Formula  Symmetry  Case  Method  Remark  Result
CrN  P6̄m2  interchange of one Cr atom and one N atom, charge: 0  r2SCAN  ends as another defect, in which an exchanged atom lies far from the site that it was given  formation energy of a close antisite pair 8.99 eV
wurtzite GaN  P63mc  interstitial Cr, in the growth that favours it most  r2SCAN with HSE06 band edges  further charges may be stable  defect formation enthalpy with the Fermi energy at midgap 5.20 eV
ScMn₂BC  Cmcm  (001) face, outermost layer a half-occupied layer of ScB, subsurface Mn  r2SCAN  -  outward relaxation of surface Sc atoms relative to the slab center -0.20 Å; outward relaxation of surface B atoms relative to the slab center -0.40 Å
α-quartz SiO₂  P3₂21  H interstitial next to the H interstitial (Hᵢ–Hᵢ)  r2SCAN  H_i–H_i(+2) is lower with its parts further apart  (2+/0) transition level above the valence band 1.74 eV